DFT results

At the PBE level, orthorhombic Ta₂O₅ (#65) (uniaxial [100] strain of -3%) (remark: doubtful) shows a hole effective mass m_h* harmonically averaged over directions of 2.305 m₀. According to WC, ZnAl2SnN4 (Pm) has a hole effective mass m_h* harmonically averaged over directions of 0.491 m₀. According to r²SCAN, cubic PbHfO₃ (#221) (lattice parameters set to PbTiO₃ values) has a hole effective mass m_h* harmonically averaged over directions of 0.418 m₀, a VRH shear modulus G of 131.2 GPa, a Hill-averaged Young's modulus of 345.9 GPa, a single-crystal elastic constant C11 of 621.1 GPa and a single-crystal elastic constant C12 of 165.4 GPa. According to r²SCAN, rhombohedral RbPt₂S₃ (#166) has a hole effective mass m_h* harmonically averaged over directions of 1.239 m₀.